{"formula": "clean C54-TiSi2(001)", "case": "reaction BuSH → SBu* + H* (by S-H scission; BuSH = butanethiol), 1.57 nm² periodic slab model", "xc": "r2SCAN+rVV10", "remark": "this method missed its lab check on barriers; the slab has a lower form", "ETS − EIS, with the adsorbed state as initial state (IS) [eV]": 0.30, "transition-state energy relative to the separated reactants [eV]": -1.14}
{"formula": "α-quartz SiO2", "sg": "P3_221, no. 154", "case": "C_O-Mg_Si pair, -1 charge state, S = 1/2, symmetry close to C1", "xc": "HSE06 hybrid DFT", "integrated spin density summed over all C sites [electrons]": 0.75, "integrated spin density summed over all Mg sites [electrons]": 0.00, "integrated spin density summed over all O sites [electrons]": 0.17, "integrated spin density summed over all Si sites [electrons]": 0.07}
{"formula": "InGaZnO4 quenched into the amorphous state at 3 K ps⁻¹", "case": "O atom (neighbours Zn at 1.91 Å (which has 4 O), In at 2.07 Å (5 O), In at 2.07 Å (6 O); 2.41 Å from the defect) at interstitial H (charge 0; as H on metal; nearest metals Zn at 1.7 Å, Zn at 1.7 Å, Ga at 2.8 Å, In at 3.1 Å and In at 3.2 Å)", "xc": "LAK on r2SCAN geometries", "remark": "a learned potential made the glass; the structure isn't a minimum in HSE06; this form is never the stable one in HSE06", "site-projected s spin magnetisation (PAW sphere) [electrons]": 0.005, "p spin population ρp inside the atom's PAW sphere [electrons]": 0.156}
{"formula": "free-standing Hf0.5Zr0.5O2 slab (parent phase: polar orthorhombic Pca21, orientation: (001), cation layers: 8)", "case": "polar axis along c, alternating Hf and Zr planes, clean surfaces labeled by the as-cut polarization", "xc": "one-shot HSE06 on r2SCAN+rVV10 orbitals and geometries", "remark": "not checked against measurements; the film left that phase as it relaxed, and what it became depends on the search", "surface excess energy per unit area relative to the parent crystal, averaged over both sides [J m-2]": 1.466, "ΔE vs. bulk monoclinic (P21/c) [meV per cation]": 369.2}
{"formula": "H3PO4-mediated Si–N bond cleavage in the Si(NH2)3-NHSiH3 cluster model of SiN_x in water", "case": "explicit solvation by 3 further H2O, 1 mol dm⁻³ etchant, by an associative mechanism", "xc": "LC-ωPBE-D3(BJ)/SMD//B3LYP-D4", "remark": "this method missed its lab check", "ΔGRC relative to isolated reactants (T = 25 °C) [kJ mol⁻¹]": -16.5, "ΔG‡(TS1) vs. separated reactants (Si–O formation, 25 °C) [kJ mol⁻¹]": 4.6, "Gibbs free energy of the first intermediate (adduct) relative to the separated reactants at 25 °C [kJ mol⁻¹]": -43.9, "ΔG(separated reactants → TS2) at 25 °C with 2 H transfers in TS2 [kJ mol⁻¹]": -28.7, "relative Gibbs energy of the adduct INT2 (25 °C, separated reactants as zero) [kJ mol⁻¹]": -75.2, "ΔG‡ of TS3 (step with 2 H transfers) with respect to the separated reactants at 25 °C [kJ mol⁻¹]": -27.5}
{"formula": "Si(001)-(2×1) with all other surface sites capped by H", "case": "reaction SiHCl3(g) → SiHCl2* + Cl* (dissociative adsorption; SiHCl2 goes to the Si atom and Cl to the Ga atom) at the two atoms of one dimer (bare Si and bare Ga), 2.36 nm² simulation cell", "xc": "r2SCAN+rVV10", "remark": "this method missed its lab check on barriers", "surface reaction barrier from the adsorbed reactant, E_act [eV]": 0.50, "transition-state energy relative to the separated reactants [eV]": 0.06, "reverse reaction barrier [eV]": 1.44, "effective energy barrier (largest climb from any state to any later state on the path) [eV]": 0.50}
{"formula": "α-Al2O3", "case": "Nb_Al, +2 charge state, excluding phonon scattering by free carriers, isotropic average", "xc": "HSE06 (partly with r2SCAN force constants) + T-matrix and Boltzmann transport", "remark": "the same calculation in r2SCAN missed its lab check on dopants that give free carriers; the defect's scattering is probably a little low; may not be converged in the phonon mesh", "number density of defects degrading the 300 K lattice thermal conductivity by 10% [cm^-3]": 2.2e+19, "number density of defects degrading the 300 K lattice thermal conductivity by 50% [cm^-3]": 3.9e+20}
{"formula": "Si_2O≡Si dangling bond near the Si(001)/HfO2 interface", "case": "0.6 Å into the Si from interface 2, the lower (001) face of Si against HfO2, total charge 0, reaction: Si• + H2 → Si-H + H", "xc": "HISS + transition-state theory with a kT/h prefactor", "remark": "one path at one site in one model; the released atom ends up bonded, not free; the same calculation in HSE06 missed its lab check", "order of magnitude, log10(k/s⁻¹), of the forward rate with zero-point vibrational energy correction at 125 °C": 5.8, "order of magnitude, log10(k/s⁻¹), of the forward rate with zero-point vibrational energy correction at 400 °C": 8.9, "log10 of the reverse-reaction rate per second with zero-point vibrational energy correction, 125 °C": 6.0, "log10 of the reverse-reaction rate per second with zero-point vibrational energy correction, 400 °C": 9.0}
{"formula": "wurtzite-type AlN with zinc substituted on 8.33% and silicon on 8.33% of the cation sites", "case": "(0001) thin film under +1% biaxial strain, one quasirandom Al40Zn4Si4N48 supercell", "xc": "r2SCAN+rVV10", "remark": "the same calculation in HSE06 missed its lab check", "calculated E_gap (counting any defect levels) [eV]": 3.70}
{"formula": "an isolated pair of neutral Sn and Pb atoms", "case": "lowest electronic state found, relative to the separate atoms", "xc": "scalar-relativistic LDA", "remark": "not checked against measurements", "pair potential V(r) at r = 0.9 Å [eV]": 554.0, "pair potential V(r) at r = 1 Å [eV]": 350.7, "pair potential V(r) at r = 1.1 Å [eV]": 222.5}
{"formula": "Ge(111), with one H on each top Ge atom", "case": "etch step (*Ge)3GeH + HF(g) → (*Ge)3GeF + H2(g) (HF replacing H), 1.25 nm² cell", "xc": "HSE06-D3(BJ)//r2SCAN+rVV10", "remark": "its k-points omit Γ, so the gap may be too wide", "lowest unoccupied energy level of the slab relative to vacuum after the reaction step and removal of any gaseous product [eV]": -3.36}
{"formula": "one Rh atom on free-standing pristine monolayer h-BN, at 4% biaxial tension", "xc": "HSE06+rVV10 on r2SCAN+rVV10 geometries", "remark": "not checked against measurements", "ΔE‡ for passage through the sheet, relative to the landing site [eV]": 5.18}
{"formula": "Si(111), with one H on each top Si atom", "case": "reaction Si-H* + HfCl4 → Si-HfCl3* + HCl (ligand exchange on a hydrogen-ended surface), 1.15 nm² simulation cell", "xc": "transition-state theory on HSE06-D3(BJ)//r2SCAN+rVV10", "remark": "not checked against measurements", "log10 of the reaction rate per free site in s⁻¹ from the gas at 1 Torr and 100 °C": -17.8, "log10 of the reaction rate per free site in s⁻¹ from the gas at 1 Torr and 200 °C": -13.7, "log10 of the reaction rate per free site in s⁻¹ from the gas at 1 Torr and 300 °C": -11.0, "log10 of the reaction rate per free site in s⁻¹ from the gas at 1 Torr and 400 °C": -9.1, "common logarithm of the rate constant in s⁻¹ for the adsorbed reactant to cross the barrier at 100 °C": -13.2, "common logarithm of the rate constant in s⁻¹ for the adsorbed reactant to cross the barrier at 200 °C": -7.8}
{"formula": "cleavage of the MoO2–Br bond in gas-phase MoO2Br", "xc": "B2GP-PLYP-D3(BJ)//ωB97X-D3(BJ)", "remark": "not checked against measurements", "bond dissociation energy at 0 K [eV]": 4.06}
{"formula": "amorphous In-Ga-Zn-O (In:Ga:Zn = 3:1:2)", "case": "O atom (bonded to 2 In and 1 Ga at 1.86 to 2.23 Å), non-defective cell, melt-quench realization 2", "xc": "r2SCAN with semicore states", "remark": "such values missed their lab check; a learned potential made the glass", "electric quadrupole coupling constant C_Q of the O-17 nucleus [MHz]": 6.78}
{"formula": "the reaction Mo(NH2)I* → Mo(HI)(NH)* on Mo/N-terminated β-Mo2N(001)", "xc": "harmonic transition-state theory on RPBE//rev-vdW-DF2", "remark": "a lower path, on which other bonds change too, may exist; the barrier may be too low, as DFT didn't follow the whole path", "log10 kr (s⁻¹) for the reverse reaction at 300 °C": 5.6}